Simulation summary

The reaction Sb(CH3)3(g) → Sb(CH3)2* + CH3* (dissociative adsorption; Sb(CH3)2 goes to the Si rest atom and CH3 to the Si adatom) at an adatom and the nearest rest atom (bare Si and bare Si) on adatom-reconstructed clean Si(111)-2×2 (surface supercell of 1.54 nm²) was studied in r2SCAN+rVV10, where its d(Sb–Si) at the TS (bond formed) equals 2.76 Å, its d(C–Si) at the TS (bond formed) equals 2.63 Å, its transition-state interatomic distance of the Sb–C bond broken in the reaction equals 2.42 Å and its lower bound on ν‡ (imaginary mode, absolute value) equals 256 1/cm.
Within r²SCAN, Cr in the symmetric tilt Σ3(112)/[1-10] GB of fcc Rh (substitutional at the most open Rh site, one solute per 0.71 nm²) (remark: this method missed its lab check) is found to have an energy of the segregated solute minus that of the solute on a substitutional site in bulk Rh of 0.17 eV.
The reaction SnH4(g) → SnH3* + H* (dissociative adsorption; SnH3 goes to the Ge atom and H to the Sn atom) at neighbouring atoms of two dimers in one row (bare Ge and bare Sn) on unpassivated, adsorbate-free Ge(001) surface, 2×1 (surface supercell of 2.56 nm²) was studied in r2SCAN+rVV10, where its zero-point vibrational energy (ZPVE) correction to the barrier height, measured from the adsorbed state equals -0.04 eV, its difference in zero-point energy between the transition state and the separated reactants equals -0.02 eV, its zero-point correction to E_ads before reaction equals 0.03 eV and its ZPE contribution to the overall reaction energy, from the separated reactants to the product equals 0.01 eV.
Within HSE06, an O–Ga defect pair (O_i–Ga_Si) in 4H-silicon carbide (lowest-energy structure taken separately for each charge) (remark: the pair may not be bound; not checked against measurements) is found to have an ε(0/-1) − E_VBM at ΔV/V = -1.5% (hydrostatic) of 1.546 eV, an ε(0/-1) − E_VBM at ΔV/V = +1.5% (hydrostatic) of 1.542 eV, an ε(0/-1) − E_VBM at -2% biaxial (001) strain of 1.902 eV, an ε(0/-1) − E_VBM at +2% biaxial (001) strain of 1.161 eV, an ε(0/-1) − E_VBM for the lowest-energy orientation under [100] uniaxial stress at -1% strain of 1.465 eV and an ε(0/-1) − E_VBM for the lowest-energy orientation under [100] uniaxial stress at +1% strain of 1.406 eV.